According to r2SCAN+rVV10//rev-vdW-DF2, the reaction CH3OH* + Cl* → CH3O* + HCl* on Ir(111) precovered with 7.8 Cl per nm² (1.03 nm² cell) (remark: the same calculation in rev-vdW-DF2 missed its lab check on clean surfaces' barriers; the layer rearranges into a higher form than its reference, and a lower one may exist; the barrier may be too high, as the path starts above the reactants' lowest state; the search may have missed a lower arrangement of the layer) has a barrier height from the separately adsorbed reactants of 1.48 eV and an Ea of the reverse step, with the products adsorbed apart as the reference of 0.27 eV.
At the HISS level, Hf_i near the m-HfO2(001)/a-SiO2 interface (depth of 1.1 Å in amorphous SiO2 from interface 2, 5 O neighbor(s) in charge state +4, 6 O neighbor(s) in charge state -2) (remark: one site in one model; includes a wider rearrangement of the stack; the defect moves or rebonds away from this site; not converged with the cell's size; the same calculation in HSE06 missed its lab check) shows a disproportionation energy U_eff for 2 D^q → D^(q+1) + D^(q−1), q = +3 of -1.38 eV.
According to r²SCAN, Si_3≡Si• + H near the Al2O3/Si(001) interface (0.9 Å deep in Si, interface 1, top Al2O3/Si(001) interface) (remark: one site in one model; a lower structure may be missing; the same calculation in HSE06 missed its lab check) has a hydrogen binding energy (positive when bound, relative to the free atom) for a charge-conserving reaction at q = 0 of 3.16 eV, an Eb vs. free H atom (EF = EV of Si, positive if bound) of 3.16 eV, a H detachment energy to a free atom (electron chemical potential at Si midgap, positive if bound) of 3.16 eV and a binding energy relative to an isolated H atom with the Fermi level at the Si conduction band minimum (positive = bound) of 2.78 eV.
According to r2SCAN-D4//ωB97X-D3(BJ), gaseous B(SiH3)2 (name: bis(silyl)boron) (remark: not checked against measurements) has an ionisation energy (vertical) of 7.65 eV, an AIE of 7.44 eV, a VEA of 1.40 eV, an EA_ad of 1.79 eV and an anion VDE of 2.01 eV.